Compound  Space group  Case  Theory  q_Bader(Hf) for one atom 2.4 Å from the defect center [e]  q_Bader(O) for one atom 2.5 Å from the defect center [e]  q_Bader(Hf) for one atom 2.5 Å from the defect center [e]  q_Bader(O) for one atom 2.7 Å from the defect center [e]  Bader charge on a single O atom at 2.8 Å from the defect centre, the lower of 2 distinct values there [e]  Partial charge q from Bader analysis of one O atom 2.8 Å away from the defect center, the higher in signed value of 2 types there [e]
monoclinic HfO2  P21/c  C on O's site next to Sr on Hf's site, charge -2, on the O site with 3 Hf at 2.04 to 2.14 Å  r²SCAN  2.44  -1.29  2.46  -1.29  -1.32  -1.18